| Compound | Space group | Case | observed | Functional | Result |
|---|---|---|---|---|---|
| gallium monoselenide | - | isolated sheet, +3% in-plane uniaxial strain perpendicular to the shortest lattice vector, other dimensions fixed | - | DFT-PBE | min. optical phonon freq. at Γ (imag. as negative) 53.49 cm^-1 |
| cubic Cs2LiInCl6 | Fm-3m, cubic | - | - | DFT (r2SCAN) | min. optical phonon freq. at Γ (imag. as negative) 55.08 cm^-1 |
| orthorhombic TaHf2NbC4 | Pmmm, orthorhombic | - | - | PET-OMat-S (machine-learned potential) | min. optical phonon freq. at Γ (imag. as negative) -308.2 cm^-1 |
| anti-Ruddlesden-Popper Ca4Sb2O | I4/mmm, tetragonal | -1% isotropic strain within the (001) plane | - | DFT (r2SCAN) | min. optical phonon freq. at Γ (imag. as negative) 61.73 cm^-1 |
| tetragonal PtFe3 | P4/mmm, tetragonal | - | - | MACE-MPA-0 (machine-learned potential) | min. optical phonon freq. at Γ (imag. as negative) 122.9 cm^-1 |
| cubic IrIn | Pm-3m, cubic | +2% isotropic strain within the (001) plane | - | PET-OMat-S (machine-learned potential) | min. optical phonon freq. at Γ (imag. as negative) 143.5 cm^-1 |
| NiAs-type SnCu | - | [0001] axis strained uniaxially by -4.5% | - | PET-OMat-S (machine-learned potential) | min. optical phonon freq. at Γ (imag. as negative) 75.13 cm^-1 |
| tetragonal BST 50/50 | P4mm, tetragonal | [100] axis strained uniaxially by -1.2% | - | PET-OMAD-S (machine-learned potential) | min. optical phonon freq. at Γ (imag. as negative) -102.6 cm^-1 |
| orthorhombic SiGe | Pmma, orthorhombic | external pressure of 1.5 GPa | - | Tersoff (force field) | min. optical phonon freq. at Γ (imag. as negative) 180.3 cm^-1 |
| 9R elemental lithium | R-3m, rhombohedral | [0001] axis strained uniaxially by +1% | - | DFT-PBEsol | min. optical phonon freq. at Γ (imag. as negative) 87.86 cm^-1 |
| L10 VIr | - | +1.5% isotropic strain within the (001) plane | - | DFT-PBE | min. optical phonon freq. at Γ (imag. as negative) 157.0 cm^-1 |
| perovskite-type rubidium niobate | Amm2, orthorhombic | - | - | DFT-PBEsol | min. optical phonon freq. at Γ (imag. as negative) 30.50 cm^-1; direction-averaged optical dielectric constant 5.383; polarization-averaged long-wavelength refractive index 2.320 |
| rhombohedral RbBiF4 | R-3m, rhombohedral | - | - | DFT (r2SCAN) | min. optical phonon freq. at Γ (imag. as negative) 52.94 cm^-1 |
| hexagonal ZrBeSi | P63/mmc, hexagonal | - | - | SCAN | min. optical phonon freq. at Γ (imag. as negative) 180.9 cm^-1 |
| cristobalite-type boron arsenate | I-4, tetragonal | +3% isotropic strain within the (110) plane | unstrained BAsO4 (tetragonal, I-4): refractive index = 1.68 (at 589 nm) | DFT-PBEsol | min. optical phonon freq. at Γ (imag. as negative) 183.6 cm^-1; direction-averaged optical dielectric constant 3.049; polarization-averaged long-wavelength refractive index 1.746 |
| rhombohedral CoAgCu2 | R3m, rhombohedral | - | - | SevenNet-l3i5 (machine-learned potential) | min. optical phonon freq. at Γ (imag. as negative) 52.44 cm^-1 |